{"compound": "Al(C2H5)2(hfac) adsorbed on Al/Cu-terminated η2-CuAl(001) (axes b < c < a)", "system": "hfac: hexafluoroacetylacetonate", "method": "optB88-vdW//rev-vdW-DF2", "remark": "the same calculation in rev-vdW-DF2 missed its lab check", "ΔE_ads (negative for stable adsorption) [eV]": -3.16, "ΔEf (vs. Al(s), CH4(g), H2O(g), HF(g), H2(g)) [eV]": 7.03}
{"compound": "clean monoclinic ZrO2(-111) surface", "system": "C atom (in C12H29N3Ta; bonded to N and 3 C) of reacted Ta(NtBu)(NEt2)3 (split into C12H29N3Ta (on O and Zr) and C4H10N (on Zr)), coverage 0.56 per nm²", "method": "r2SCAN on r2SCAN+rVV10 geometries", "remark": "other products may be lower", "ground-state q_Bader(C) [e]": 0.47, "Bader charge of C with the core hole (hole charge included) [e]": -0.66, "increase in the adsorbate's Bader electron population with the core hole (an overestimate of the charge transfer)": 0.17}
{"compound": "indium phosphide (InP)", "space_group": "F-43m", "system": "Fe solute atom at an In lattice site, coherent TB on (111),, a rotation twin, charge 0, relative to its site in the bulk", "method": "r2SCAN (VASP)", "remark": "not checked against measurements", "segregation energy E_seg (negative if favourable) in locally hexagonal stacking, 1.3 Å from the fault centre on the anion-face side [eV]": -0.004, "relative energy of the site with local cubic stacking 2.1 Å from the fault midplane on the cation-face side [eV]": 0.005, "site energy E_site in cubic (ABC) stacking at a distance of 4.7 Å from the central plane of the fault in the anion-face direction [eV]": -0.001, "relative energy of the site with local cubic stacking 5.6 Å from the fault midplane on the cation-face side [eV]": 0.002}
{"compound": "clean Ge(001)-(2×1) apart from the reaction site", "system": "reaction SiH2* → SiH* + H* (decomposition of an adsorbed fragment; the group's H moves to a surface Ge atom that is two bonds from its site) bridging the two atoms of one dimer (Ge and Sn), 2.56 nm² cell", "method": "HSE06-D3(BJ)//r2SCAN+rVV10", "remark": "r2SCAN+rVV10 missed its lab check on barriers; the surface rearranged as it relaxed", "forward activation energy, maximum minimum-to-transition-state rise [eV]": 1.30}
{"compound": "rutile titanium dioxide", "system": "Cr dopant on a Ti site (Cr_{Ti}), charge +1, spin 1/2, about C1 symmetry, nucleus: Ti with 6 O at 1.92 to 2.00 Å, 2.96 Å from the atom with the most spin", "method": "PBEsol on HSE06 geometries", "remark": "not checked against measurements", "e²qQ/h of ⁴⁷Ti [MHz]": -20.8}
{"compound": "aqueous-phase reaction of In(OH)2(NHInF(OH)(H2O))(H2O) with H2O2 to give InF(OH)(OOH)(H2O) and In(OH)2(NH2)(H2O)", "system": "undissociated molecules at 1 mol/L in pure water, no explicit solvent", "method": "PBE0-D3(BJ)/SMD//B3LYP-D4", "remark": "checked against only a few measurements", "Gibbs free energy of reaction at 25 °C [kJ/mol]": 26.6}
{"compound": "*Hf(NH2)Cl2 → *Hf(NH)Cl2 + *H on the Hf/N-terminated HfN(100) facet", "method": "r2SCAN+rVV10//rev-vdW-DF2", "remark": "the same calculation in rev-vdW-DF2 missed its lab check; the barrier may be too low, as DFT didn't follow the whole path", "barrier height from the adsorbed reactant to the transition state [eV]": 0.69}
{"compound": "amorphous InZnO_x (In/Zn = 5/1)", "system": "O atom (bonded to 3 In and 2 Zn; 3.97 Å from the defect) at two interstitial H from a split H2 (charge 0; as one H on metal and a hydroxyl; the metals nearest to either H are In at 1.8 Å, Zn at 2.3 Å, In at 2.6 Å, In at 2.8 Å and In at 3.2 Å)", "method": "HSE06 on r2SCAN geometries", "remark": "such values missed their lab check; a learned potential made the glass", "C_Q (e²qQ/h) of ¹⁷O [MHz]": 1.90}
{"compound": "gas-phase dissociative ionization e⁻ + AlCl2(iPr-amd) → AlCl(iPr-amd)⁺ + Cl + 2 e⁻", "system": "iPr-amd: N,N'-diisopropylacetamidinato", "method": "B2GP-PLYP-D3(BJ)//ωB97X-D3(BJ)", "remark": "not checked against measurements", "minimum energy thermochemically required for the reaction at 0 K [eV]": 10.69}
{"compound": "initially bare monoclinic HfO2(-111), then modified (O replaced by 2 Cl: 5.3 per nm²)", "system": "recoil ejection of HfCl3 from the surface, kick along the outward normal to the group HfCl3 as a whole, which has 3 Hf-Cl bonds to the surface and whose Hf lies 1.59 Å below the highest atom, 1.31 nm² cell at 0 K, one trajectory after a recoil of 1.694 eV, the departing fragment being the kicked atoms with any ligands that hung on them, less any that have broken away", "method": "r2SCAN molecular dynamics", "remark": "may be off, as the trajectory didn't conserve energy well", "rise of the departing fragment at a time of 53.04 fs [Å]": 0.52, "rise of the departing fragment at a time of 155.04 fs [Å]": 1.01, "rise of the departing fragment at a time of 371.03 fs [Å]": 1.50, "rise of the departing fragment at a time of 572.03 fs [Å]": 2.01}
{"compound": "magnesium on the gallium site near the interface of Si3N4 on polar-face GaN", "system": "3.2 Å into the GaN from interface 1, the Ga face, (0001), of GaN against Si3N4", "method": "HISS", "remark": "one site in one model; shallow levels aren't counted", "sole stable charge state within the GaN band gap [e]": -1}
{"compound": "wurtzite zinc oxide", "system": "Ag-S pair (Ag_{Zn}–S_{O}), charge 0, nearly C3v symmetry, local vibrational mode: the 3rd highest of 3, in a phonon gap", "method": "RPBE at r2SCAN's lattice", "remark": "its lab check passed, but had no case like this", "harmonic vibrational frequency [cm-1]": 353}
{"compound": "the reaction Ni(CH2CHCH2)2* → Ni(CH2CHCH2)(CH2CCH2)* + H* on Ni-terminated δ-Ni2Si(100) (axes b < a < c) precovered with 2.9 CH2CHCH2 per nm²", "system": "1.05 nm² cell", "method": "RPBE//rev-vdW-DF2", "remark": "the layer rearranges into a higher form than its reference, and a lower one may exist; it binds differently on the clean surface", "transition-state energy relative to that on the clean surface, both referenced to the gas phase [eV]": 2.87}
{"compound": "N2H4* dissociation to 2 NH2* on Rh(211) pre-covered with 5.6 Cl atoms/nm²", "system": "1.07 nm² cell", "method": "optB88-vdW//rev-vdW-DF2", "remark": "not checked against measurements", "reaction energy E_rxn, non-interacting separate adsorbates [eV]": -0.79}
{"compound": "subsurface interstitial F under the Ru/Si-terminated CsCl-type RuSi(110) surface", "system": "the most weakly bound atom of an adsorbed layer of 9.6 F atoms/nm² (7 per cell), with the others left on the surface, most stable site up to 2.15 Å deep", "method": "r2SCAN+rVV10 on rescaled rev-vdW-DF2 geometries", "remark": "the same calculation in rev-vdW-DF2 missed its lab check on pure metals; a host atom moved far off its site; metastable, as a structure with a displaced host atom lies over 1 eV lower; reference state: metastable, as a structure with another adatom moved lies lower", "energy relative to the F adatom [eV]": 4.02}
{"compound": "zirconium carbide (ZrC)", "space_group": "Fm-3m", "system": "in shear on (110) along [1-10], other stresses relaxed", "method": "r2SCAN", "remark": "this method missed its lab check; in r2SCAN an instability sets in before the peak", "ideal shear strength (ISS) taken as the first peak in true stress [GPa]": 29.6, "theoretical strength as a fraction of the shear modulus (τth/μ)": 0.164}
{"compound": "clean (110) surface of GaAs", "system": "C atom (bonded to 3 H and N; one of 10 alike) of intact adsorbed Ta(NMe2)5, coverage 0.74 per nm²", "method": "HSE06 ΔSCF on r2SCAN+rVV10 geometries", "remark": "not checked against measurements", "C 1s CLS relative to the C bound to 3 H and N in gas-phase PDMAT [eV]": -0.34}
{"compound": "SrO-ended tetragonal SrTiO3(001) after HF adsorption at 9.9 per nm² on the bare surface", "system": "1.21 nm² cell", "method": "r2SCAN+rVV10", "remark": "a rebuilt layer, which a real surface needn't reach; from a provisional projection", "⟨ICOHP⟩ of intact Sr–O back bonds, before modification, surface Sr sites taking up 3 added F [eV]": -0.62, "back-bond strength as mean ICOHP after modification, intact Sr–O bonds of surface Sr bonded to 3 added F [eV]": -0.52}
{"compound": "ferroelectric lithium niobate", "system": "Ir dopant on a Nb site (Ir_{Nb})", "method": "DD-RSH-CAM", "remark": "spin-orbit coupling matters here, and is left out; less sure for a partly filled d or f shell; a charge may not be stable", "(0/-1) acceptor level above the valence band [eV]": 3.22, "(0/-1) acceptor level below the conduction band [eV]": 2.97, "(-1/-2) double acceptor level above the valence band [eV]": 3.55, "(-1/-2) double acceptor level below the conduction band [eV]": 2.64, "(-2/-3) triple acceptor level above the valence band [eV]": 5.70, "(-2/-3) triple acceptor level below the conduction band [eV]": 0.50}
{"compound": "ordered Hf0.5Zr0.5O2", "space_group": "Pc", "system": "Rh dopant on a Hf site (Rh_{Hf}), polar orthorhombic phase, Hf and Zr in alternate (001) planes, charge +1, spin 1, about C1 symmetry, nucleus: Rh with 6 O at 1.80 to 2.07 Å, part of the defect and with the most spin", "method": "HSE06", "remark": "transition-metal guests' couplings missed their lab check; the orbital term is left out, and may be large", "smallest-magnitude eigenvalue of the ¹⁰³Rh hyperfine tensor A [MHz]": 16.8, "rhodium-103 principal hyperfine constant of middle magnitude [MHz]": 45.6, "¹⁰³Rh principal hyperfine coupling of largest magnitude [MHz]": 50.9, "A_iso,cp(¹⁰³Rh) [MHz]": 12.0}
{"compound": "adsorbate-free Si(001)-(2×1) strained biaxially by +1.5% in the surface plane", "system": "neutral Al atom on Si's site, 2.44 nm² cell", "method": "HSE06-D3(BJ)//r2SCAN+rVV10", "remark": "r2SCAN+rVV10 missed its lab check; a bare dimer is flat rather than buckled in some state; includes a rearrangement of the surface; its electronic state is in doubt; may include the trapping of the dopant's carrier; on this stretched face a flat dimer may be lower", "E(layer 4, under a dimer row) − E(layer 9) [eV]": -0.28}
{"compound": "amorphous InGaZnO4 network", "system": "reaction In-O + H2 → In-H + H-O of one molecule with one In-O bond, at one 2.09 Å bond picked for a low transition state, with the attacked In bonded to 5 O, and the leaving O to 1 Zn and 2 In at angles of 93° and 132° to the bond", "method": "PBE0-D3(BJ) on r2SCAN+rVV10 geometries", "remark": "a learned potential made the glass; reducing the cations instead may be far more favourable", "calculated E_LUMO − E_HOMO at Γ for the TS cell [eV]": 3.25, "calculated Γ-point electronic gap of the cell in the reaction's final state [eV]": 3.07}
{"compound": "non-crystalline In–Ga–Zn oxide with [In]:[Ga]:[Zn] = 2:1:3", "system": "O atom (bonded to 1 Ga and 2 Zn; 2.83 Å from the defect) at an O vacancy holding one H (charge -1; as H on metal; the missing O was bonded to 1 Ga and 3 Zn; nearest metals Ga at 1.8 Å, Zn at 1.9 Å, Zn at 2.5 Å, Zn at 2.9 Å and Zn at 3.3 Å)", "method": "HSE06 on r2SCAN geometries", "remark": "such values missed their lab check; a learned potential made the glass; it may ionize in a larger cell; metals trap two of the electrons, and in HSE06 such forms are almost never as stable as charge +1", "C_Q (e²qQ/h) of ¹⁷O [MHz]": 4.06}
{"compound": "perovskite BaZrO3 with 1 Bi for Ba and 1 K for Ba in 8 formula units", "system": "lowest arrangement found, stress-free, space group Pm, pseudocubic axes a ≤ b ≤ c", "method": "r2SCAN+rVV10", "remark": "not checked against measurements; includes local shifts around the defects", "average Zr polar off-centering along a [Å]": 0.000, "average polar displacement of Zr along b [Å]": 0.044, "c component of the average Zr polar displacement [Å]": 0.062}
{"compound": "a 5-atom Pd cluster on β-Si3N4(10-10) with 4.5 NH2 and 4.5 NH per nm²", "system": "unreacted with the surface", "method": "rev-vdW-DF2", "remark": "the same calculation in r2SCAN+rVV10 missed its lab check; the flat form isn't level", "energy of the non-flat (heaped or upright) geometry referenced to the flat-lying geometry [eV]": -0.84}
{"compound": "the reaction Ru(Me-amd)2(CO)2* → Ru(Me-amd)(CO)2* + Me-amd* on Al-terminated RuAl(100) precovered with 4.3 C2H5 per nm²", "system": "1.61 nm² cell, Me-amd: N,N'-dimethylacetamidinate", "method": "harmonic transition-state theory on RPBE//rev-vdW-DF2", "remark": "the barrier may be too high, as the path starts above the reactants' lowest state; only an estimate, as no saddle converged; may be too fast, as any rise to the separated fragments isn't counted; the reactant is unbound in this method, so this means little", "log10 of the forward rate constant in s⁻¹ at 200 °C": -27.8, "log10 of the forward rate constant in s⁻¹ at 300 °C": -21.4, "log10 of the forward rate constant in s⁻¹ at 400 °C": -16.9}
{"compound": "hydrogen-passivated Si(100)-2×1 surface with one hydrogen atom on each dimer atom", "system": "etch step (*Si)2(*SiH)Si• + HBr(g) → (*Si)2(*SiH)SiBr + H(g) (the dangling bond taking Br from HBr), 1.18 nm² cell", "method": "transition-state theory on HSE06-D3(BJ)//r2SCAN+rVV10 with a ωB97M-V cluster correction", "remark": "r2SCAN+rVV10 missed its lab check on barriers; semilocal DFT tends to lower or remove radicals' barriers", "log10 of the reaction rate per free site in s⁻¹ from the gas phase at 1 Torr and 25 °C": -2.6, "log10 of the reaction rate per free site in s⁻¹ from the gas phase at 1 Torr and 250 °C": 0.3, "log10 of the reaction rate per free site in s⁻¹ from the gas phase at 1 Torr and 600 °C": 2.0, "base-10 logarithm of the first-order rate constant in s⁻¹ for reaction of the adsorbed reactant at 25 °C": 4.3, "base-10 logarithm of the first-order rate constant in s⁻¹ for reaction of the adsorbed reactant at 250 °C": 8.4}
{"compound": "non-crystalline In–Ga–Zn oxide with [In]:[Ga]:[Zn] = 1:4:1", "system": "Ga atom (neighbours O at 1.79, 1.80, 1.89 and 1.91 Å; nearest metal In at 2.80 Å; 2.71 Å from the defect) at an O vacancy (charge +2; the missing O was bonded to 3 Ga; nearest metals Ga at 2.4 Å, Ga at 2.7 Å, Ga at 2.9 Å, Ga at 3.3 Å and Ga at 3.5 Å)", "method": "r2SCAN", "remark": "such values missed their lab check; a learned potential made the glass", "gallium-71 quadrupolar coupling C_Q [MHz]": -23.6, "electric-field-gradient (EFG) asymmetry η": 0.42}
{"compound": "silicon carbodiimide nitride (Si2CN4)", "space_group": "Aea2", "system": "Cu dopant on a Si site (Cu_{Si}), with the pure elements as reservoirs", "method": "HSE06", "remark": "not checked against measurements", "formation energy with the Fermi level at midgap [eV]": 5.79, "most stable charge state with the Fermi level at midgap [e]": -2, "formation energy at the VBM for charge state +2 [eV]": 6.05, "formation energy at the VBM for charge state +1 [eV]": 6.76, "formation energy at the VBM for charge state -1 [eV]": 9.50, "formation energy at the VBM for charge state -2 [eV]": 11.57}
{"compound": "ditungsten carbide (W2C)", "space_group": "P-31m", "system": "Pd dopant on a C site (Pd_{C}), the lowest of the inequivalent sites", "method": "PBEsol on r2SCAN geometries", "remark": "not checked against measurements", "Pd impurity formation energy, referenced to bulk Pd and diamond [eV]": 5.09}
{"compound": "chlorine-passivated Ge(100)-2×1 surface with a single Cl on every dimer atom", "system": "surface Ge atom (bonded to Cl and 2 Ge, and to O of the adsorbate; 1.0 Å below the adsorbate-free surface's top heavy atom) beside reacted RuO4 (inserted into a surface bond), coverage 0.78 per nm²", "method": "r2SCAN ΔSCF on r2SCAN+rVV10 geometries", "remark": "its lab check passed, but had no case like this; a 3p hole stands in for the 3d one; other products may be lower", "Ge 3d5/2 core ionization energy (relative to the vacuum level of the surface with no adsorbate, calibrated using one experimental peak) [eV]": 35.80, "ΔBE(Ge 3d5/2) vs. the substrate peak [eV]": 0.56, "initial-state Ge 3d5/2 chemical shift referenced to the substrate signal [eV]": 0.22, "final-state term of ΔEB(Ge 3d5/2) relative to the substrate peak [eV]": 0.34}
{"compound": "Si0.5Ge0.5(100) with OH bonded to each dimer's Si and H bonded to its Ge, alternating from side to side along the dimer row", "system": "band of the skeletal bend at Hf bonded to three N and O (mixed with the torsion of CH3 bonded to N; skeletal bend at N bonded to two C and Hf; one mode per cell) at the reacting site after the step O-H* + Hf(NMe2)4 → O-Hf(NMe2)3* + HNMe2, 1.2 nm² cell", "method": "r2SCAN+rVV10", "remark": "not checked against measurements; one random arrangement of the alloy; the product may have lower forms", "IR intensity per cell with the field normal to the surface [km/mol]": 11}